DFT results

- Fe₂O(BO₃) (space group #14): r2SCAN+U nearest neighbours (B–O) 1.35 Å, nearest neighbours (Fe–O) 1.98 Å
- Ag3AsS4 (space group Pmn21), (110) surface, ending in Ag over S: r2SCAN meta-GGA tensile surface stress averaged over directions -0.4 N/m
- Ti₃Bi₂(101̄1) surface (space group #166), outermost layer Bi, subsurface Ti: r2SCAN meta-GGA outer atoms move out from slab middle (Bi) 0.02 Å
- Hg₂GeSiAs₄(101) surface (space group #82), outermost layer Hg, subsurface As and Ge and, on the other side, outermost layer As, subsurface Hg: r2SCAN+rVV10 mean surface energy 0.71 J/m², mean tensile surface stress averaged over directions 1.2 N/m